Mg2MnPd4Sb (space group R-3m) / r²SCAN / single-crystal elastic constant C11: 190 GPa / single-crystal elastic constant C12: 87.1 GPa / single-crystal elastic constant C13: 82.0 GPa / single-crystal elastic constant C33: 193 GPa / single-crystal elastic constant C44: 34.3 GPa / single-crystal elastic constant C14: -24.5 GPa
Cr5KS8 (space group C2/m) / r²SCAN / single-crystal elastic constant C46: 9.9 GPa
V2NiB2 (space group P4/mbm) / r²SCAN / single-crystal elastic constant C11: 457 GPa / single-crystal elastic constant C12: 155 GPa / single-crystal elastic constant C13: 226 GPa / single-crystal elastic constant C33: 381 GPa / single-crystal elastic constant C44: 245 GPa / single-crystal elastic constant C66: 217 GPa
Sr2ScAu4Ga3 (space group P-4m2) / r²SCAN / single-crystal elastic constant C11: 112 GPa / single-crystal elastic constant C12: 42.6 GPa / single-crystal elastic constant C13: 68.1 GPa / single-crystal elastic constant C33: 109 GPa / single-crystal elastic constant C44: 27.2 GPa / single-crystal elastic constant C66: 24.4 GPa
As4Ni3PdTi2Zr (space group Pm) / r²SCAN / single-crystal elastic constant C46: 0.9 GPa
SrAu2GaGe (space group P4/nmm) / r²SCAN / single-crystal elastic constant C11: 130 GPa / single-crystal elastic constant C12: 38.0 GPa / single-crystal elastic constant C13: 68.4 GPa / single-crystal elastic constant C33: 120 GPa / single-crystal elastic constant C44: 33.8 GPa / single-crystal elastic constant C66: 18.8 GPa
Ag6ClF5 (space group C2/m) / r²SCAN (remark: elastically unstable) / single-crystal elastic constant C44: 5.1 GPa / single-crystal elastic constant C55: 12.8 GPa / single-crystal elastic constant C66: 5.9 GPa / single-crystal elastic constant C15: -13.3 GPa / single-crystal elastic constant C25: 1.4 GPa / single-crystal elastic constant C35: -2.1 GPa
BaMnSe3 (space group C2/c) / r2SCAN+rVV10 / single-crystal elastic constant C11: 75.1 GPa / single-crystal elastic constant C12: 28.9 GPa / single-crystal elastic constant C13: 24.0 GPa / single-crystal elastic constant C22: 76.3 GPa / single-crystal elastic constant C23: 26.9 GPa / single-crystal elastic constant C33: 89.7 GPa
C6H8Ag2N4O6S (space group P-1) / r2SCAN+rVV10 / single-crystal elastic constant C24: -0.4 GPa / single-crystal elastic constant C25: 0.2 GPa / single-crystal elastic constant C26: 10.9 GPa / single-crystal elastic constant C34: -8.1 GPa / single-crystal elastic constant C35: 25.5 GPa / single-crystal elastic constant C36: 7.2 GPa
La4PdSi3 (space group Pmm2) / r²SCAN / single-crystal elastic constant C11: 101 GPa / single-crystal elastic constant C12: 49.6 GPa / single-crystal elastic constant C13: 46.4 GPa / single-crystal elastic constant C22: 113 GPa / single-crystal elastic constant C23: 47.0 GPa / single-crystal elastic constant C33: 83.5 GPa
InK3Na2O4 (space group P2_1/c) / r²SCAN / single-crystal elastic constant C44: 13.9 GPa / single-crystal elastic constant C55: 24.9 GPa / single-crystal elastic constant C66: 23.8 GPa / single-crystal elastic constant C15: 3.7 GPa / single-crystal elastic constant C25: -0.5 GPa / single-crystal elastic constant C35: 3.1 GPa
Ag6NiBr12 (space group R-3) / r2SCAN+U+rVV10 / single-crystal elastic constant C11: 60.1 GPa / single-crystal elastic constant C12: 35.8 GPa / single-crystal elastic constant C13: 26.6 GPa / single-crystal elastic constant C33: 42.2 GPa / single-crystal elastic constant C44: 8.5 GPa / single-crystal elastic constant C14: -1.3 GPa
Cr4CuGaSe8 (space group F-43m) / r²SCAN / single-crystal elastic constant C11: 119 GPa / single-crystal elastic constant C12: 58.5 GPa / single-crystal elastic constant C44: 44.5 GPa
C16H18Cs2N4O12V2 (space group P-1) / r2SCAN+rVV10 / single-crystal elastic constant C45: 3.9 GPa / single-crystal elastic constant C46: -3.5 GPa / single-crystal elastic constant C56: -2.8 GPa
Ge4Ir3PtSr2 (space group P-4m2) / r²SCAN / single-crystal elastic constant C11: 158 GPa / single-crystal elastic constant C12: 117 GPa / single-crystal elastic constant C13: 117 GPa / single-crystal elastic constant C33: 171 GPa / single-crystal elastic constant C44: 56.4 GPa / single-crystal elastic constant C66: 33.2 GPa
La5P4Te (space group Immm) / r2SCAN+rVV10 / single-crystal elastic constant C11: 133 GPa / single-crystal elastic constant C12: 24.4 GPa / single-crystal elastic constant C13: 68.6 GPa / single-crystal elastic constant C22: 171 GPa / single-crystal elastic constant C23: 24.3 GPa / single-crystal elastic constant C33: 132 GPa